Calculated properties

C3Mo2U2 (C2/m, #12), wavelength: 633, thickness: 10 by DFT (PBEsol) -> colour coordinate b* 4, chroma 4, flat-surface solar absorptance 41 %, light transmittance τv of a layer of thickness 10 nm under daylight illumination 19 %, width of the spectral range with hyperbolic behavior 0.00 eV, polarization contrast in reflectance at 633 nm 12 points
Nd3SrTe4 (Pm-3m, #221), wavelength: 633, thickness: 10 by DFT (PBEsol) -> colour coordinate b* -18, chroma 18, flat-surface solar absorptance 53 %, light transmittance τv of a layer of thickness 10 nm under daylight illumination 76 %, width of the spectral range with hyperbolic behavior 0.00 eV, polarization contrast in reflectance at 633 nm 0 points
HfNb2S9 (P21/m, #11), wavelength: 633, thickness: 10 by r2SCAN meta-GGA -> colour coordinate b* 0.0, chroma 2, flat-surface solar absorptance 60 %, light transmittance τv of a layer of thickness 10 nm under daylight illumination 59 %, width of the spectral range with hyperbolic behavior 1.28 eV, polarization contrast in reflectance at 633 nm 13 points